{"formula": "BaMgOS", "sg": "R3m", "xc": "PBEsol", "E_form [eV/atom]": -1.95}